Computed values

PET-OMat-S (machine-learned potential) predicts that Ag2 Ge1 S1 Se2 [Cmc2_1, orthorhombic] has a bulk modulus of 44 GPa. SevenNet-0 (machine-learned potential) gives Ag1 Cu9 [Cmmm, orthorhombic] a bulk modulus of 135 GPa. MACE-MPA-0 (machine-learned potential) predicts that Ge1 N3 Sr3 [R-3, rhombohedral] has a bulk modulus of 59 GPa. rev-vdW-DF2 predicts that Br2 Cl4 Lu1 Sc1 [C2, monoclinic] has a bulk modulus of 16 GPa. PET-MAD-S 1.6+D3(BJ) (machine-learned potential) predicts that Ac2 H4 S2 Sr1 [I4/mmm, tetragonal] has a bulk modulus of 60 GPa. DFT-PBEsol gives Al1 As1 B2 P2 [C2, monoclinic] a bulk modulus of 122 GPa. rVV10 gives In1 Sc1 Te3 [Cmc2_1, orthorhombic] a bulk modulus of 27 GPa. MACE-MPA-0 (machine-learned potential) gives Ca3 Mg1 Sr1 Zn3 [Fmmm, orthorhombic] a bulk modulus of 26 GPa. PET-OMat-S+D3(BJ) (machine-learned potential) gives SnPt3S4Se4 [P-3m1] (remark: doubtful: it relaxed to a cell whose proportions differ from the given one's by over 8%) a bulk modulus of 57 GPa. DFT-PBEsol gives O4 Sc4 Se4 Ti1 [C2/m, monoclinic] a bulk modulus of 88 GPa. DFT-PBEsol gives Al2 Lu5 N1 Sc1 [I4mm, tetragonal] a bulk modulus of 76 GPa. PET-OMat-S (machine-learned potential) predicts that Ca2 Cu2 Si1 [C2/c, monoclinic] has a bulk modulus of 56 GPa. rVV10 gives Br3 Cl1 I4 Zr4 [P1, triclinic] a bulk modulus of 27 GPa. PET-MAD-S 1.6 (machine-learned potential) predicts that Mg1 Pd4 Sb3 Sr2 [P-4m2, tetragonal] (remark: doubtful: the cell is unstable against strain in DFT) has a bulk modulus of 77 GPa. DFT-PBEsol gives Li1 S1 Sb1 [P2_1/m, monoclinic] a bulk modulus of 31 GPa. DFT-PBEsol predicts that Au1 Ni1 Sr3 [C2/m, monoclinic] has a bulk modulus of 18 GPa.